crystal  symmetry  method  result
Cd1 Cu2 Ge1 Se2 Te2  Fmm2  r2SCAN+rVV10  volume-normalised absorption cross-section of a small spherical particle in water over 400–700 nm 8.1 μm²/μm³; volume-normalised absorption cross-section of a small spherical particle in water over 700–1350 nm 4.1 μm²/μm³
Cs1 P1 S5 Zr1  P$\bar{1}$  r2SCAN+rVV10 shifted to the HSE06 gap  direct absorption onset at α = 1 μm⁻¹ 2.99 eV; computed absorption edge offset above E$_{g}$ 0.27 eV; direct absorption onset at α = 10 μm⁻¹ 3.22 eV; α$_{dir}$(589 nm) 0.00 per μm; limiting efficiency of a 0.5-micrometre-thick solar cell based on the direct absorption spectrum 4.7 %
yttrium dioxymonocyanamide (Y$_{2}$O$_{2}$(CN$_{2}$))  P$\bar{3}$m1  HSE06  computed band gap 5.20 eV
S12 Ta7  C2/m  r2SCAN+rVV10  relative change in magnetic moment per unit volumetric strain, (dM/M)/(dV/V) 3.08; bulk modulus 64.0 GPa